Computed values

the learned potential PET-MAD, at its own relaxed structure and not DFT's run on CuNbS₃ (#11) finished: volume V after geometry optimisation with a machine-learned force field = 20.34 A^3/atom, formation energy from a machine learning potential at its own optimized geometries = -0.851 eV/atom, machine-learned force field energy above the hull of competing phases at MLFF-optimised geometries = 35 meV/atom
the learned potential PET-MAD, at its own relaxed structure and not DFT's run on HgTi₄WF₄ (#8) finished: volume V after geometry optimisation with a machine-learned force field = 14.89 A^3/atom, formation energy from a machine learning potential at its own optimized geometries = -1.949 eV/atom, machine-learned force field energy above the hull of competing phases at MLFF-optimised geometries = 75 meV/atom
the learned potential PET-OMATPES, at its own relaxed structure and not DFT's run on Co₂FeSbO₆ (#146) finished: volume V after geometry optimisation with a machine-learned force field = 10.58 A^3/atom, formation energy from a machine learning potential at its own optimized geometries = -1.405 eV/atom, machine-learned force field energy above the hull of competing phases at MLFF-optimised geometries = 29 meV/atom
the learned potential PET-OMATPES, at its own relaxed structure and not DFT's run on UTaO4 (R-3m) finished: volume V after geometry optimisation with a machine-learned force field = 11.88 A^3/atom, formation energy from a machine learning potential at its own optimized geometries = -3.108 eV/atom, machine-learned force field energy above the hull of competing phases at MLFF-optimised geometries = 167 meV/atom
the learned potential PET-OMATPES, at its own relaxed structure and not DFT's run on Tl₃Fe₃B₂O₉ (#150) finished: volume V after geometry optimisation with a machine-learned force field = 13.96 A^3/atom, formation energy from a machine learning potential at its own optimized geometries = -1.594 eV/atom, machine-learned force field energy above the hull of competing phases at MLFF-optimised geometries = 66 meV/atom
the learned potential PET-MAD, at its own relaxed structure and not DFT's run on Hf₉Re₄Pt (#194) finished: volume V after geometry optimisation with a machine-learned force field = 19.69 A^3/atom, formation energy from a machine learning potential at its own optimized geometries = -0.469 eV/atom, machine-learned force field energy above the hull of competing phases at MLFF-optimised geometries = -18 meV/atom
the learned potential PET-OMATPES, at its own relaxed structure and not DFT's run on TlFe₂OF₅ (#123) finished: volume V after geometry optimisation with a machine-learned force field = 13.93 A^3/atom, formation energy from a machine learning potential at its own optimized geometries = -2.183 eV/atom, machine-learned force field energy above the hull of competing phases at MLFF-optimised geometries = 88 meV/atom
the learned potential PET-OMATPES, at its own relaxed structure and not DFT's run on Gd₂U₃O₁₂ (#164) finished: volume V after geometry optimisation with a machine-learned force field = 13.80 A^3/atom, formation energy from a machine learning potential at its own optimized geometries = -3.396 eV/atom, machine-learned force field energy above the hull of competing phases at MLFF-optimised geometries = 93 meV/atom
the learned potential PET-OMATPES, at its own relaxed structure and not DFT's run on La₅V₃N₁₀ (#99) finished: volume V after geometry optimisation with a machine-learned force field = 13.92 A^3/atom, formation energy from a machine learning potential at its own optimized geometries = -1.438 eV/atom, machine-learned force field energy above the hull of competing phases at MLFF-optimised geometries = 37 meV/atom
the learned potential PET-MAD, at its own relaxed structure and not DFT's run on Na2OsP (P4/nmm) finished: volume V after geometry optimisation with a machine-learned force field = 23.28 A^3/atom, formation energy from a machine learning potential at its own optimized geometries = -0.303 eV/atom, machine-learned force field energy above the hull of competing phases at MLFF-optimised geometries = 103 meV/atom
the learned potential PET-MAD, at its own relaxed structure and not DFT's run on Sr2InSn2N5 (Cm) finished: volume V after geometry optimisation with a machine-learned force field = 14.95 A^3/atom, formation energy from a machine learning potential at its own optimized geometries = -0.310 eV/atom, machine-learned force field energy above the hull of competing phases at MLFF-optimised geometries = 80 meV/atom
the learned potential PET-OMATPES, at its own relaxed structure and not DFT's run on Ni₂Si₉C₈ (#156) finished: volume V after geometry optimisation with a machine-learned force field = 10.66 A^3/atom, formation energy from a machine learning potential at its own optimized geometries = -0.190 eV/atom, machine-learned force field energy above the hull of competing phases at MLFF-optimised geometries = 150 meV/atom